{"compound": "Sn-substituted rutile TiO2 (7 Sn_Ti per 8-f.u. cell)", "system": "one quasi-random cell, stress-free, space group Immm, the ideal rutile cell's axes a ≤ b", "method": "PBEsol on r2SCAN+rVV10 geometries", "remark": "not checked against measurements", "average tin Born charge along a [e]": 4.22, "mean Born charge of tin in the b direction [e]": 4.22, "average c-axis Born charge of tin [e]": 4.66, "average titanium Born charge along a [e]": 5.56, "mean Born charge of titanium in the b direction [e]": 5.56, "average c-axis Born charge of titanium [e]": 6.53}